[PBE0-D3(BJ)/SMD//B3LYP-D4] the aqueous cleavage of the In-O bond of InF2(H2O)-OIn(OH)2(H2O) (a cluster model of In2O3) by HF with H3O⁺, 3 further explicit waters, etchant at 1 mol/L, its parts already together, a path on which the metal first binds the new group (remark: this method missed its lab check; includes the metal's uptake of water; the metal may hold too few waters; forms with a further bridge, which can be much lower, were left out): free energy of the pre-reaction complex with respect to the isolated reactants at 25 °C = -113.8 kJ/mol, ΔG of TS1 for In-F bond formation at 25 °C with respect to the separate reactants = -89.2 kJ/mol, Gibbs free energy of the intermediate (bond intact, new non-water ligand on the metal) relative to the separated reactants at 25 °C = -127.1 kJ/mol, G_rel of the product complex (25 °C, reference: infinitely separated reactants) = -80.7 kJ/mol
[harmonic transition-state theory on r2SCAN+rVV10//rev-vdW-DF2] the reaction SiH2Br2* → SiHBr2* + H* on Si/Ti-terminated C54-TiSi2(131) (axes a < b < c) (remark: the same calculation in rev-vdW-DF2 missed its lab check on barriers; the barrier may be too low, as DFT didn't follow the whole path; it probably has a faster way to split): log10(k_rev/s⁻¹) at 300 °C, per site at unit coverages = 5.6, log₁₀ of the surface reaction probability per collision from the gas phase at 300 °C = 0.0
[LAK on r2SCAN geometries] Te-doped GaN (P63mc, 1.39% of N sites substituted, 6.1×10²⁰ cm⁻³), periodic array of neutral dopants, at the undoped r2SCAN lattice, no spin-orbit coupling (remark: not checked against measurements): shift of the lowest VBM sublevel (doped − undoped) = -0.155 eV, spectral weight of the lowest VBM-derived level = 12 %, E_v(doped) − E_v(undoped) for the second-lowest sublevel of the split edge = 0.065 eV, spectral weight w of the second-lowest-lying state split from the VB edge = 81 %
[r2SCAN+rVV10] Sc-substituted wurtzite AlN (33.3% cation-site substitution), stress-free, one quasi-random Al32Sc16N48 cell, uniform polarization reversal through the layered hexagonal structure (remark: not checked against measurements): barrier height for polarization switching = 81.8 meV per formula unit, end-point energy difference of the switching path (final minus initial) at fixed dopant arrangement = 1.3 meV per formula unit
[HSE06 on r2SCAN geometries] amorphous ternary oxide containing indium and zinc in a mole ratio of 1 to 1, In atom (bonded to 5 O; 3.50 Å from the defect) at interstitial H (charge -1; as H on metal; nearest metals In at 1.8 Å, Zn at 1.9 Å, In at 2.5 Å, In at 2.8 Å and Zn at 2.8 Å) (remark: such values missed their lab check, which had only other elements; a learned potential made the glass; usually not the lowest form at this charge): C_Q(¹¹⁵In) = -288 MHz
[ωB97X-D3(BJ)] gas-phase ligand exchange between MoOCl4 and SiH(CH3)3 to form MoH(O)Cl3 and SiCl(CH3)3: entropy of activation at 298 K and 1 bar (singlet pathway, from separated reactants) = -169.0 J/(mol K), zero-point energy correction to the activation enthalpy from separated reactants (singlet pathway) = 3.8 kJ/mol
[optB88-vdW//rev-vdW-DF2] dissociation of CHNH* into HCN* and H* on N-terminated ε-TaN(10-11) (remark: the same calculation in rev-vdW-DF2 missed its lab check): energy barrier for the surface reaction from the adsorbed initial state = 1.22 eV
[DFT (r2SCAN)] amorphous ternary oxide containing gallium and zinc in a mole ratio of 2 to 1, O atom (bonded to 3 Ga; 3.67 Å from the defect) at an O vacancy (charge +2; the missing O was bonded to 3 Ga; nearest metals Ga at 2.2 Å, Ga at 2.2 Å, Ga at 2.8 Å, Ga at 3.3 Å and Zn at 3.4 Å) (remark: not checked against measurements; a learned potential made the glass; includes a lasting rearrangement of the glass; without the cell's charged background, about 0.2 eV higher per unit of positive charge; with the core hole its sign may differ): initial-state O 1s core-level shift (CLS) from the mean O binding energy in the defect-free film = 0.28 eV, initial-state O 1s core-level binding energy shift relative to the same atom in the defect-free structure = -0.29 eV
[DFT (PBEsol)] H/Si(100)-(2×1) at 1 ML coverage (one H on each dimerized Si), band of the antisymmetric deformation of CH3 bonded to Al (4 modes per cell) at the reacting site after the step Si-H* + AlMe3 → Si-AlMe2* + CH4, 1.2 nm² cell (remark: the product may have lower forms): intensity-weighted average harmonic wavenumber = 1362 cm-1
[DFT (r2SCAN)] B3 AlAs, magnesium incorporated on the aluminum sublattice: Q_Bader(Mg), q = -1 = 1.60 e
[optB88-vdW//rev-vdW-DF2] CH3C(C)CH2(ads) on Ru(10-11) (remark: the same calculation in rev-vdW-DF2 missed its lab check): energy of formation from CH4(g) and H2(g) = 2.41 eV
[r2SCAN with semicore states] amorphous InGaZnO4, Zn atom (bonded to 4 O at 1.91 to 2.13 Å), defect-free, quenched sample 4 (remark: such values missed their lab check; a learned potential made the glass): C_Q(⁶⁷Zn) = -24.2 MHz
[binary-encounter-Bethe (BEB) theory on Hartree-Fock orbitals with an ωB97M-V threshold] gaseous Ni(O2CH)2, name: bis(formato)nickel (remark: not checked against measurements; Hartree-Fock's electronic state may differ from DFT's; a ground state's spin is unsure): Maxwell-averaged electron ionisation rate coefficient ⟨σv⟩ at T_e = 2 eV = 1e-16 m³/s, Maxwell-averaged electron ionisation rate coefficient ⟨σv⟩ at T_e = 3 eV = 1.1e-15 m³/s, Maxwell-averaged electron ionisation rate coefficient ⟨σv⟩ at T_e = 5 eV = 8.6e-15 m³/s, Maxwell-averaged electron ionisation rate coefficient ⟨σv⟩ at T_e = 10 eV = 5.5e-14 m³/s
[one-shot HSE06 on r2SCAN+rVV10 orbitals and geometries] M-phase (P21/c) HfO2 (-111) film with 5 layers of metal ions and vacuum on both sides, with 4 × (O added as a peroxide) on each face per 44 Å² cell (remark: this method missed its lab check; the k-mesh can miss a band edge): IP (bulk VBM, average of both sides) = 9.68 eV
[r2SCAN+rVV10] monoclinic (P21/c) Hf0.5Zr0.5O2 with Te on 12.5% of the cation sites, stress-free, one quasi-random Hf14Zr14Te4O64 cell: effective coordination number of Te = 4.3, average bond length of Te = 2.042 Å, effective coordination number of Hf = 6.7, average bond length of Hf = 2.133 Å, effective coordination number of Zr = 6.8, average bond length of Zr = 2.145 Å
[DFT (PBEsol)] monoclinic ZrO2 [P2_1/c], carbon interstitial, in the lowest form on its migration path (remark: not checked against measurements): lowest principal value of the defect elastic dipole, q = -2, Fermi energy at the valence-band maximum (expansion positive) = 6.8 eV, second-largest principal value of the elastic dipole tensor P_ij at q = -2 with the Fermi level at the valence band edge (positive sign for expansion) = 12.7 eV, maximum eigenvalue of the elastic dipole tensor P_ij for q = -2 and E_F = E_VBM (positive = expansive) = 20.4 eV
[rev-vdW-DF2] Al(CH3CH(CH3)O)I2 on the Al-terminated γ-TiAl(110) surface (remark: this method missed its lab check on binding energies; some starts fell apart, so it may be short-lived): Gibbs free energy change on adsorption (harmonic) at 200 °C and 10 Pa = -1.33 eV, Gibbs free energy change on adsorption (harmonic) at 300 °C and 10 Pa = -1.03 eV, Gibbs free energy change on adsorption (harmonic) at 400 °C and 10 Pa = -0.73 eV
[r2SCAN+rVV10] antipolar orthorhombic (Pbca) ZrO2 with Ce on 12.5% of the cation sites, with the dopants clustered on neighbouring sites, stress-free, Zr28Ce4O64 cell (remark: not checked against measurements): energy relative to the polar orthorhombic Pca2_1 phase = -8.6 meV per formula unit
[r2SCAN ΔSCF] zincite (ZnO), silicon-tin pair (Si_Zn–Sn_Zn), charge +2, atom: Sn with 4 O at 2.10 to 2.58 Å, part of the defect (remark: such values missed their lab check, which had only other elements): Sn 3d XPS chemical shift vs. Sn on the Zn site (q = +2) = -1.49 eV, initial-state Sn 3d binding-energy shift with respect to the Sn_Zn defect with charge +2 = -1.17 eV, final-state component of the Sn 3d CLS (vs. Sn_Zn with q = +2) = -0.32 eV
[DFT (r2SCAN)] zinc-blende GaAs [F-43m], cobalt incorporated on the gallium sublattice: Q_Bader(Co), q = 0 = 0.50 e, Q_Bader(Co), q = -1 = 0.53 e
[r2SCAN+rVV10] a shorted capacitor of wurtzite Ga0.67Sc0.33N (0001) between N-ended TaN(111) electrodes, 8 cation planes thick, ordered alloy with zigzag chains of the rarer cation, rock-salt TaN strained to fit the film, abrupt single-domain model, planes counted from the interface that the polarization points away from (remark: not checked against measurements; the electrode is strained by up to 6.5%; an electrode reconstructed): g(E_F) for cation layer 7 = 0.0012 per eV per cation, g(E_F) for cation layer 8 = 0.013 per eV per cation
[r2SCAN+rVV10 on r2SCAN geometries] Si0.5Ge0.5(100)-2×1 passivated with one chlorine atom per dimer atom, one impact of a neutral 25 eV Ar atom, incident along the normal, aimed at a point 0.1 Å from the middle of the widest gap between the top atoms, on a line that passes 1.85 Å from Ge 1.2 Å below the top and 0.23 Å from Ge 2.5 Å below the top, slab at 0 K (remark: not checked against measurements; one trajectory, not a mean): net energy change of the relaxed slab plus any departed species at rest, relative to the pristine slab and the free projectile = 6.58 eV
[hybrid DFT (HSE06)] N on Si's site near the interface of HfO2/SiO2 on Si0.75Ge0.25(001) strained to Si, 2.7 Å into the Si0.75Ge0.25 from interface 1, the upper (001) face of Si0.75Ge0.25 against SiO2 (remark: one site in one model; shallow levels aren't counted): most stable defect charge state with the Fermi energy at the valence-band maximum of Si0.75Ge0.25 = 0.00 e, equilibrium charge state with E_F at the conduction band edge of Si0.75Ge0.25 = -1 e
[PBEsol on r2SCAN geometries] cubic HfN (hafnium nitride) [Fm-3m], lithium diffusing by the vacancy mechanism, on Hf's site, paired with a vacancy of Hf, rich limits set by the pure elements or spontaneous vacancies, ignoring other compounds (remark: the same calculation in r2SCAN missed its lab check; diffusion in real samples may be far faster): Hf-rich activation energy for diffusion via equilibrium vacancies = 5.65 eV, N-rich activation energy for diffusion via equilibrium vacancies = 3.76 eV